- Si (silicon), substitutional Au, charge +1, spin 1, about Cs symmetry, nucleus: Si with 4 Si at 2.35 to 2.36 Å, 5.95 Å from the atom with the most spin, mean of 2 alike: HSE06 hybrid DFT (remark: the ground state is unsure; the isotropic part lacks core polarization) principal ²⁹Si hyperfine value (smallest in size) -5.61 MHz, principal ²⁹Si hyperfine value (middle in size) -5.76 MHz, principal ²⁹Si hyperfine value (largest in size) -11.9 MHz
- pseudomorphic Os/Pd(100): rev-vdW-DF2 (remark: the same calculation in r2SCAN+rVV10 missed its lab check on wetting) energy per atom to add monolayer 1 from the unstrained bulk metal (negative if it wets) 1.49 eV, energy per atom to add monolayer 2 from the unstrained bulk metal -0.26 eV, energy per atom to add monolayer 3 from the unstrained bulk metal 0.42 eV, change in surface energy from the first monolayer, against the bulk metal 3.11 J/m², binding energy per atom of the first monolayer against free atoms (positive if bound) 7.22 eV, energy per atom to bury the first monolayer under the substrate's top layer -1.00 eV